Calculated properties

Compound, Space group, Case, observed, Theory, Calculated energy gap [eV]
CdInGaSe2Te2, C2, -, -, r2SCAN+SOC, 1.3
Ba2SrO3, Cmcm, -, -, DD-RSH-CAM, 5.3
In2GaAlP3Sb, "Cm, monoclinic", under biaxial strain of +2% in the (001) plane, -, LC-ωPBE, 5.3
geikielite (MgTiO3), "R-3, rhombohedral", -4.5% uniaxial deformation along [0001], "unstrained MgTiO3 (geikielite, R-3): band gap 3.7 eV", DD-r2SCANH, 5.8
Rb5LiSOTe, "P4mm, tetragonal", -, -, GW (G₀W₀@HSE06), 3.1
CaZnBr2, "R-3m, rhombohedral", -, -, LDA, 2.3
Cs4Ag2CuAuTe4, Imm2, -, -, HSE06, 0.9
Cs2PuCl6, "P-3m1, trigonal", "(11-20)-plane biaxial strain: +2.4%, cell clamped out of plane", -, HSE06, 3.1
Pb3Sn2HgTe6, "C2/m, monoclinic", -, -, r2SCAN, 0.0
SnTaF6, "Fm-3m, cubic", -, -, PBEsol, 0.0
Sr3VAsO8, "R3m, rhombohedral", -, -, AM05, 3.9
In2Ga2S3Se, "Cm, monoclinic", under biaxial strain of +1% in the (100) plane, -, HSE06+D3(BJ), 1.6